We ran PBEsol + Landauer transport on P at the Σ = 9 (221)[11̄0] symmetric tilt grain boundary in fcc Rh (interstitial site, solute coverage 4.62 atoms/nm²) (remark: the same calculation in r2SCAN missed its lab check on pure metals' clean boundaries; may not be converged) and found that its additional specific resistance due to the solute is 0.112 fΩ m², its specific resistance is 0.519 fΩ m², its mean electron reflectivity is 53.8 % and its ballistic Landauer conductance per unit area is 1.036 ×10¹⁵ S/m². When bcc Mo asymmetric Σ27 35.4° (1 4̄ 1)/(1̄1 4̄ 5) grain boundary with interstitial C (site no. 2 of 67 in order of increasing energy from a machine-learning potential, 0.79 solutes per nm²) is calculated with PBEsol + Landauer transport (remark: the same calculation in r2SCAN missed its lab check on pure metals' clean boundaries; the solute changed the boundary's structure), the additional specific resistance due to the solute is 0.055 fΩ m², the specific resistance is 0.964 fΩ m², the average electron reflection coefficient, incident from the (1 4̄ 1) grain is 55.2 %, the average electron reflection coefficient, incident from the (1̄1 4̄ 5) grain is 54.5 % and the ballistic Landauer conductance per unit area is 0.5690 ×10¹⁵ S/m². When Mg in the Σ = 5 (210) symmetric tilt boundary of fcc Cu, tilt axis [001] (sitting substitutionally on Cu positions, solute excess counted as 7.0 solute atoms per nm²) is calculated with r2SCAN + Landauer transport (remark: this method missed its lab check on pure metals' clean boundaries; may not be converged), the additional specific resistance due to the solute is 0.091 fΩ m², the specific resistance is 0.232 fΩ m², the mean electron reflectivity is 21.2 % and the ballistic Landauer conductance per unit area is 0.9126 ×10¹⁵ S/m². We ran LAK + Landauer transport on Sn solute at the (101̄1)[12̄10] STGB in hcp Ru (sitting substitutionally on Ru positions, solute excess counted as 7.6 solute atoms per nm²) (remark: the same calculation in r2SCAN missed its lab check on pure metals' clean boundaries; may not be converged) and found that its additional specific resistance due to the solute is 0.994 fΩ m², its specific resistance is 1.28 fΩ m², its mean electron reflectivity is 67.6 % and its ballistic Landauer conductance per unit area is 0.5273 ×10¹⁵ S/m². We ran PBEsol + Landauer transport on the Σ3 (112) symmetric tilt grain boundary about the [11̄0] axis in CsCl-type NiAl, with Ru substituting for Al (solute coverage 2.49 atoms/nm²) (remark: the same calculation in r2SCAN missed its lab check on pure metals' clean boundaries; a lower, rearranged form isn't counted; the solute changed the boundary's structure; may not be converged) and found that its additional specific resistance due to the solute is 0.249 fΩ m², its specific resistance is 0.530 fΩ m², its mean electron reflectivity is 35.7 % and its ballistic Landauer conductance per unit area is 0.6744 ×10¹⁵ S/m².